Computed values

Within r2SCAN+rVV10, the etch step (*Ge)(*GeH)GeI2 + HI(g) → (*Ge)GeI3 + *GeH2 (HI breaking the Ge-Ge chain bond; once the site has reacted with 1 HI) on slab of Ge(110) whose top-layer atoms are each capped with one H (1.36 nm² cell) (remark: other bonds change too; the saddle covers only a later part of the step) is found to have a Δμ<sub>z</sub> per cell (TS − initial surface, z pointing out of the surface) of -0.57 e Å, a Hirshfeld charge at the saddle point on the I atom taking part in the reaction of -0.14 e and a Hirshfeld charge at the saddle point on the H atom taking part in the reaction of -0.04 e.

Within PBEsol on HSE06 geometries, a Zr–N defect pair (Zr<sub>Hf</sub>–N<sub>O</sub>) in monoclinic hafnium oxide (charge 0, spin 1/2, on the O site with 3 Hf at a mean 2.08 Å, about C1 symmetry, nucleus: Zr with 6 O at 2.04 to 2.25 Å and 1 N at 2.19 Å, part of the defect, 2.19 Å from the atom with the most spin) (remark: this charge is never the stable one; the isotropic part is numerically unsure by about 3 MHz; the isotropic part lacks core polarization) is found to have an isotropic component of the ⁹¹Zr hyperfine tensor of 8.60 MHz.

Zr on Ti's site in TiB2 (space group P6/mmm) was studied in r2SCAN meta-GGA (remark: not checked against measurements; may not be converged with the cell's size), where its solution energy of Zr relative to bulk Zr and bulk Ti equals 0.75 eV.

Within HSE06 ΔSCF on r2SCAN geometries, B on C's site next to Cl on C's site in 4H-SiC (space group P63mc) (4H polytype, charge +2, on the C site with 4 Si at 1.88 to 1.90 Å and the C site with 4 Si at 1.89 Å, atom: Si with 2 C at 1.83 Å, 1 B at 1.85 Å and 1 Cl at 2.33 Å, 1.8 Å from the defect) (remark: such values missed their lab check; the frozen core may make Si's shifts 10 to 20% too large) is found to have a Si 2p core-level shift relative to the same site in the perfect crystal of 0.79 eV and a ΔE<sub>B</sub>(Si 2p) relative to the perfect-crystal Si site average of 0.77 eV.

the gas-phase ligand exchange RhCl3 + Ga(CH3)3 → Rh(CH3)Cl2 + Ga(CH3)2Cl was studied in PBE0-D3(BJ)//ωB97X-D3(BJ) (remark: not checked against measurements; a ground state's spin is unsure), where its ΔH<sub>r</sub>(T = 298 K) equals -147.8 kJ/mol.

A Ga atom (bonded to 5 O; 2.30 Å from the defect) at interstitial H (charge +1; as a hydroxyl; nearest metals Zn at 2.3 Å, Ga at 2.3 Å, Zn at 2.8 Å, Ga at 2.9 Å and Ga at 3.0 Å) in amorphous In-Ga-Zn-O (In:Ga:Zn = 1:3:2) was studied in r2SCAN meta-GGA (remark: such values missed their lab check; a learned potential made the glass; includes a lasting rearrangement of the glass), where its ⁷¹Ga NMR quadrupolar coupling parameter C_Q equals -23.2 MHz and its quadrupolar asymmetry equals 0.58.

Within r2SCAN meta-GGA, a V_O complex with 2 N replacing 2 neighboring O, near the a-HfO<sub>2</sub>/a-SiO<sub>2</sub> interface (1.2 Å into the amorphous HfO2 from interface 1) (remark: one site in one model; involves a charge at which two N have bonded as N2 or its anion; the defect moves or rebonds away from this site; an unsure charge correction; the same calculation in HSE06 missed its lab check) is found to have a (+6/+5) charge transition level above the VBM of amorphous HfO<sub>2</sub> of 0.90 eV.

Within RPBE//r2SCAN+rVV10, the reaction Br(g) → Br(surface) on Si(111)(2×2) + 10.4 Br/nm², adsorbed on the bare adatom–rest-atom surface (1.53 nm² cell) (remark: r2SCAN+rVV10 missed its lab check on metals; a rebuilt layer, which a real surface needn't reach) is found to have an average reaction energy from zero to this coverage of -2.59 eV.